Crystal & Space group & Case & Theory & Result \\
\hline
Ti$_2$Ta$_5$Nb & I4/mmm, No. 139 & - & DFT-HSE06 & density of electronic states g(E) within roughly 0.4 eV on either side of the Fermi level 1.217 states/eV per atom \\
Mg3Si2 & P4/mbm & - & SCAN+rVV10 & density of electronic states g(E) within roughly 0.4 eV on either side of the Fermi level 0.268 states/eV per atom \\
D022 titanium trialuminide & I4/mmm, No. 139 & - & vdW-DF3-opt2 & density of electronic states g(E) within roughly 0.4 eV on either side of the Fermi level 0.460 states/eV per atom \\
Ba$_2$NiBiO$_6$ & Fm-3m, No. 225 & Ni-site Mn, 1 of 4 replaced & DFT-HSE06 & density of electronic states g(E) within roughly 0.4 eV on either side of the Fermi level 0.065 states/eV per atom; near-E$_F$ spin polarization 95.80 %; total spin magnetic moment of the cell 7 μ_B; largest single-site spin moment (m$_{max}$) 2.922 μ_B \\
Nb$_2$AuC & P6$_3$/mmc, No. 194 & C-site N, 1 of 8 replaced & DFT-PBEsol & density of electronic states g(E) within roughly 0.4 eV on either side of the Fermi level 0.514 states/eV per atom \\
SrCa$_3$Zn$_8$ & P3m1, No. 156 & neutral vacancy on the Zn sublattice (site 1 of 4), 36-atom supercell & vdW-DF3-opt1 & density of electronic states g(E) within roughly 0.4 eV on either side of the Fermi level 0.518 states/eV per atom \\
HfZr$_2$Rh$_2$NiAl$_3$ & Cm, No. 8 & neutral vacancy on the Al sublattice (site 1 of 2), 27-atom supercell & DFT-HSE06 & density of electronic states g(E) within roughly 0.4 eV on either side of the Fermi level 0.429 states/eV per atom \\
La2Ni2GeSi & P-6m2 & - & DFT-HSE06 & density of electronic states g(E) within roughly 0.4 eV on either side of the Fermi level 0.617 states/eV per atom \\
L21 TaCo$_2$Al & - & Ta-site Y, 1 of 8 replaced & DFT-PBEsol & density of electronic states g(E) within roughly 0.4 eV on either side of the Fermi level 0.556 states/eV per atom; near-E$_F$ spin polarization 12.19 %; total spin magnetic moment of the cell 13.59 μ_B; largest single-site spin moment (m$_{max}$) 0.932 μ_B \\
Y$_5$Co$_2$Si & Fmmm, No. 69 & Co-site Cu (site 1 of 2), 1 of 8 replaced & DFT-PBEsol & density of electronic states g(E) within roughly 0.4 eV on either side of the Fermi level 1.015 states/eV per atom \\
Ta2Ru5Al3 & P-1 & neutral Al-on-Ta antisite, 30-atom cell & SG4 & density of electronic states g(E) within roughly 0.4 eV on either side of the Fermi level 0.477 states/eV per atom \\
Cu3PSe4 & P-43m & - & DFT-r2SCAN & density of electronic states g(E) within roughly 0.4 eV on either side of the Fermi level 0.346 states/eV per atom \\
CoSi$_4$ & P3$_1$21, No. 152 & Co-site Ir, 1 of 6 replaced & DFT-r2SCAN & density of electronic states g(E) within roughly 0.4 eV on either side of the Fermi level 0.207 states/eV per atom \\
ZrIr2Cu & P4/mmm & Au substituting for Ir, 6.25% Au & DFT-PBEsol & density of electronic states g(E) within roughly 0.4 eV on either side of the Fermi level 0.589 states/eV per atom \\
ZrCo$_6$Si$_6$ & P6/mmm, No. 191 & - & WC & density of electronic states g(E) within roughly 0.4 eV on either side of the Fermi level 0.641 states/eV per atom \\
Mo$_2$RuNi & P4/mmm, No. 123 & Ni-site Co, 1 of 8 replaced & DFT-PBEsol & density of electronic states g(E) within roughly 0.4 eV on either side of the Fermi level 0.709 states/eV per atom \\